Computed values

Task: estimate the DFT (r2SCAN) result for La₃YO₆ [Pm, No. 6].
Answer: formation enthalpy -3.77 eV atom⁻¹

Task: estimate the DFT (PBEsol) result for ordered In₀.₅Ga₀.₅N [P3m1, No. 156].
Answer: formation enthalpy -0.22 eV atom⁻¹

Task: estimate the PBE+D3(BJ) result for Ga4TeSe2S [P3m1].
Answer: formation enthalpy -0.50 eV atom⁻¹

Q: What does DFT (PBEsol) give for LuPb₂AsO₆ [P4/mmm, No. 123]?
A: The formation enthalpy is -1.64 eV atom⁻¹.